a-InGaZnO4 (cooling rate 270 K/ps), In atom (neighbours O at 2.10, 2.11, 2.12, 2.12 and 2.29 Å; nearest metal Ga at 3.33 Å; 2.24 Å from the defect) at an O vacancy (charge +2; the missing O was bonded to 3 In and 1 Ga; nearest metals In at 2.0 Å, In at 2.2 Å, Ga at 2.8 Å, In at 2.8 Å and In at 3.5 Å); HSE06 on r2SCAN geometries (remark: such values missed their lab check, which had only other elements; a learned potential made the glass; the structure isn't a minimum in HSE06; includes a lasting rearrangement of the glass); nuclear quadrupole interaction constant C_Q(¹¹⁵In): 183 MHz; EFG asymmetry parameter η: 0.86